First-principles data

amorphous SiCN:H with a hydrogen content of 39 at.% (simulation cell Si36N22C28H54), reaction Si-CH3 + CH3OH → Si-OCH3 + CH4 of one molecule with one Si-CH3 bond, transition-state structure for one Si–C bond (initially 1.86 Å) chosen for its low-lying TS, where the attacked Si has 2 N and 2 C neighbors and the leaving C has 3 H and 1 Si, at 110°, 111° and 112° to the bond
functional: r2SCAN+rVV10
remark: the glass is a bond-switching model
Bader charge of the attacked Si: 2.99 e
Bader charge of the leaving C: -0.58 e
Bader charge of the molecule's O: -1.31 e
Bader charge of the transferred H: 0.55 e

hydrogenated amorphous silicon carbide (a-SiC:H, 42 at.% H, Si40C44H60 cell), reaction Si-H + HCl → Si-Cl + H2 of one molecule with one Si-H bond, at one 1.49 Å bond picked for a low transition state and for a low product, with the attacked Si bonded to 1 H and 3 C, and the leaving H to 1 Si, with the molecule beside it, before it reacts
functional: r2SCAN+rVV10
remark: the glass is a bond-switching model
Bader charge of the attacked Si: 2.75 e
Bader charge of the leaving H: -0.65 e
Bader charge of the molecule's Cl: -0.40 e
Bader charge of the transferred H: 0.35 e

hybrid organosilica glass (SiCOH) with CH2 substituted for one in four bridging oxygens (simulation cell Si32C16O48H32), reaction Si-C + H2 → Si-H + H-C of one molecule with one Si-C bond, transition state for one representative 1.87 Å Si–C bond, attacked Si coordinated by 1 O and 3 C, leaving C by 2 H and 2 Si at 109°, 110° and 116° to that bond
functional: r2SCAN+rVV10
remark: the glass is a bond-switching model; other bonds change too
Bader charge of the attacked Si: 2.89 e
Bader charge of the leaving C: -1.15 e
Bader charge of the molecule's attacking H: -0.58 e
Bader charge of the transferred H: 0.09 e

porous organosilicate glass (SiCOH) with two methyl groups to three Si (modelled as Si27C18O45H54), reaction Si-CH3 + NH3 → Si-NH2 + CH4 of one molecule with one Si-CH3 bond, at one 1.84 Å bond picked for a low transition state and for a low product, with the attacked Si bonded to 3 O and 1 C, and the leaving C to 3 H and 1 Si at angles of 111°, 111° and 111° to the bond, at the transition state
functional: r2SCAN+rVV10
remark: the glass is a bond-switching model
Bader charge of the attacked Si: 3.17 e
Bader charge of the leaving C: -0.43 e
Bader charge of the molecule's N: -1.53 e
Bader charge of the transferred H: 0.50 e